Simulation summary

With DFT-PBEsol, we obtain for transport of a substitutional Ru atom with an accompanying vacancy on the Al sublattice along the Σ3 (112)[1-10] symmetric tilt grain boundary of CsCl-prototype IrAl (remark: not checked against measurements; the defect's lowest form includes an antisite, and might come apart; not relaxed in its magnetic state) a segregation energy from the same defect in bulk IrAl (negative if bound) of -0.55 eV.